First-principles data

formula & case & theory & remark & molecular adsorption energy (negative if bound) [eV] \\
\hline
clean (110) facet of W & (cyclopentadienyl)trimethoxohafnium adsorbed on a full inhibitor layer of butanethiol (bound by BuSH → C4H9S* + ½ H2; 6.1 per nm²), less one molecule per cell,, 1.48 nm² periodic slab model & optB88-vdW//r2SCAN+rVV10 & not checked against measurements; the reference layer relaxed to a lower form & -0.96 \\
clean (111) facet of Cu & HfCl4 adsorbed on a full inhibitor layer of octylphosphonic acid (bound by OctPO3H2 → PC8H18O3* + ½ H2; 5.4 per nm²), less one molecule per cell,, 1.48 nm² periodic slab model & optB88-vdW//r2SCAN+rVV10 & not checked against measurements; the reference layer relaxed to a lower form & -0.46 \\
amorphous SiO₂ with 4.1×10¹⁴ OH/cm² & bis(1-dimethylamino-2-propoxo)nickel adsorbed on a full inhibitor layer of (dimethylamino)trimethylsilane (bound by SiMe3(NMe2) + H* → SiC3H9* + C2H7N; 2.8 per nm²), 1.45 nm² periodic slab model & optB88-vdW//r2SCAN+rVV10 & not checked against measurements; crowded by its periodic images; one patch of a glass that a learned potential made; the slab has a lower form & -0.89 \\
bare TiN(100) & tris(acetylacetonato)iridium adsorbed, 1.78 nm² cell & r2SCAN+rVV10 & not checked against measurements; the adsorbed molecule has a nearly broken bond & -3.85 \\
clean (0001) facet of Ru & RuO4 adsorbed on a full inhibitor layer of octylphosphonic acid (bound by OctPO3H2 → PC8H18O3* + ½ H2; 5.7 per nm²), 1.57 nm² periodic slab model & rev-vdW-DF2//r2SCAN+rVV10 & not checked against measurements; includes a rearrangement of the surface & -0.81 \\
amorphous HfO₂ with 6.7×10¹⁴ OH/cm² & trimethylgallium adsorbed on a full inhibitor layer of (dimethylamino)trimethylsilane (bound by SiMe3(NMe2) + H* → SiC3H9* + C2H7N; 2.5 per nm²), less one molecule per cell,, 1.19 nm² periodic slab model & HSE06-D3(BJ)//r2SCAN+rVV10 & not checked against measurements; one patch of a glass that a learned potential made & -1.16 \\